orthorhombic Mg₃SSeTe (Imm2, orthorhombic)
functional: DFT (PBEsol)
conduction-band effective mass: 0.21 m_0

tetragonal BeOsGe (I4mm, tetragonal)
functional: DFT (PBEsol)
conduction-band effective mass: 0.47 m_0

tetragonal aluminium monoxycarbide (I-42d, tetragonal), uniaxial [100] strain of +1%
functional: PET-OMAD-S (machine-learned potential)
average lattice thermal conductivity at 300 K: 40.09 W/m-K
basal-plane (⊥ c) lattice thermal conductivity at T = 300 K: 38.76 W/m-K
c-axis component of the lattice thermal conductivity tensor at 300 K: 42.73 W/m-K
direction-averaged lattice contribution to the thermal conductivity at 300 K with every element isotopically pure: 40.15 W/m-K

tetragonal Ca<sub>2</sub>AgAl<sub>7</sub> (P-4m2, tetragonal), fixed La<sub>2</sub>AgAl<sub>7</sub> cell
functional: DFT (r2SCAN)
electronic density of states near the Fermi level (within about 0.2 eV): 0.251 states/eV per atom

cubic Y<sub>2</sub>AuPd (Fm-3m, cubic), fixed Y<sub>2</sub>RhPd cell
functional: DFT (PBEsol)
calculated energy gap: 0.0 eV

hexagonal BaAlInO<sub>4</sub> (P6<sub>3</sub>, hexagonal)
functional: MACE-MPA-0 (machine-learned potential)
max. Γ phonon freq. (computed cell): 881.9 cm^-1

hexagonal titanium(II) sulfide (P6<sub>3</sub>/mmc, hexagonal), -3.6% [1-100] uniaxial strain, lateral dimensions fixed
functional: DFT (r2SCAN)
frequency of the lowest Γ-point optical mode (negative values denote imaginary frequencies): 252.4 cm^-1

monoclinic Sc<sub>2</sub>In<sub>3</sub>YN<sub>6</sub> (C2/m, monoclinic)
functional: PET-OMAD-S (machine-learned potential)
remark: without LO-TO splitting
ω<sub>max</sub>(Γ): 590 cm^-1

zinc-blende ZnS (F-43m), +0.8% biaxial strain in the (110) plane
functional: GW (G0W0@r2SCAN)
calculated E<sub>g</sub>^dir: 3.502 eV
measured: unstrained ZnS (sphalerite, F-43m): band gap 3.6 eV

ZnMnSn (P4/nmm)
functional: DFT (LDA)
remark: not the ground state
electronic density of states near the Fermi level (within about 0.2 eV): 0.784 states/eV per atom
spin polarization around the Fermi energy: -30.45 %
largest local magnetic moment (spin contribution): 2.572 μB

Ti2NbAl5 (Pmm2)
functional: MACE-MPA-0 (machine-learned potential)
formation enthalpy: -0.4 eV per atom

rhombohedral CaMgPH (R-3m, rhombohedral), (11-20) plane strained biaxially by +1%
functional: hybrid DFT (HSE06)
volume per atom: 19 A^3/atom

hexagonal LaCuGe (P-6m2, hexagonal)
functional: PET-OMat-S (machine-learned potential)
formation enthalpy: -0.7 eV per atom

cubic V<sub>3</sub>Fe (Pm-3n, cubic), (001) plane strained biaxially by -2.25%
functional: PET-OMat-S (machine-learned potential)
frequency of the lowest Γ-point optical mode (negative values denote imaginary frequencies): 184.0 cm^-1

rhombohedral In<sub>5</sub>N<sub>2</sub>As<sub>2</sub>Sb (R3m, rhombohedral)
functional: DFT (LDA)
remark: doubtful: it includes the strain energy of another functional's geometry
formation enthalpy: 0.1 eV per atom

Zn2GaNO2 (Cmc21)
functional: vdW-DF-cx
calculated energy gap: 1.2 eV

cubic NbTa<sub>2</sub>Mo (F-43m, cubic), fixed NbW<sub>2</sub>Mo cell
functional: SCAN+rVV10
remark: doubtful
mean carrier speed at the Fermi energy: 6.534 10⁵ m/s

monoclinic Mg<sub>3</sub>Zn<sub>3</sub>SSe<sub>2</sub>Te<sub>3</sub> (Pm, monoclinic)
functional: DFT (PBEsol)
conduction-band effective mass: 0.14 m_0

LaAgZn2 (R3m)
functional: vdW-DF-C09
formation enthalpy: -0.2 eV per atom

Rb3InH6 (Fm-3m)
functional: DFT (PBEsol)
ε<sub>s</sub>: 21

tetragonal ZrNb<sub>2</sub>Mo (P4/mmm, tetragonal)
functional: PET-OMat-S (machine-learned potential)
C44: 24.46 GPa
Poisson's ratio from the Hill-averaged bulk and shear moduli: 0.384
aggregate compressional wave velocity V<sub>P</sub>: 4.775 km s⁻¹
transverse acoustic velocity v<sub>T</sub> in polycrystalline form: 2.073 km s⁻¹
elastic Debye temperature θ<sub>D</sub>: 262.3 K

monoclinic SrCaI<sub>4</sub> (P2/m, monoclinic), (100) plane strained biaxially by -1%
functional: rev-vdW-DF2
volume per atom: 42 A^3/atom

CsAg2RhF6 (R-3), +0.8% uniaxial strain along [11-20]
functional: HSE12s+SOC
calculated energy gap: 4.5 eV

monoclinic Cu<sub>2</sub>CdSnSeTe<sub>3</sub> (Cm, monoclinic), uniaxial [010] strain of +1.5%
functional: DFT (r2SCAN)
lattice parameter a: 8.699 Å
cell length b: 8.841 Å
c: 7.399 Å
crystallographic density D<sub>x</sub>: 5.886 g/cc
mean NN distance: 2.551 Å
shortest bond length from Se to its first coordination sphere: 2.444 Å

trigonal MgTiTeO<sub>6</sub> (P312, trigonal)
functional: DFT (r2SCAN)
formation enthalpy: -2.3 eV per atom

tetragonal YNiHgGe<sub>2</sub> (I-4m2, tetragonal), fixed YNiHgSi<sub>2</sub> cell
functional: HISS
frequency of the lowest Γ-point optical mode (negative values denote imaginary frequencies): 46.50 cm^-1

orthorhombic HfTaB<sub>4</sub> (Pmmm, orthorhombic)
functional: DFT (PBEsol)
remark: without LO-TO splitting
ω<sub>max</sub>(Γ): 830 cm^-1

cubic AgAl<sub>7</sub> (Fm-3m, cubic)
functional: DFT (PBEsol)
remark: without LO-TO splitting
ω<sub>max</sub>(Γ): 330 cm^-1

tetragonal CaZr<sub>2</sub>Ir<sub>2</sub> (I4/mmm, tetragonal), (001) plane strained biaxially by -3%
functional: DFT (LDA)
calculated energy gap: 0.0 eV

Rb2YSbTe4 (P2/m)
functional: DFT (r2SCAN)
calculated E<sub>g</sub>^dir: 1.522 eV

tetragonal Ni<sub>2</sub>CuGa (P4/mmm, tetragonal), [110], [001] shear strain component = +2.25%
functional: DFT (r2SCAN)
frequency of the lowest Γ-point optical mode (negative values denote imaginary frequencies): 158.9 cm^-1

orthorhombic NaLi<sub>5</sub>H<sub>4</sub>At<sub>2</sub> (C222, orthorhombic)
functional: OFR2
formation enthalpy: -0.6 eV per atom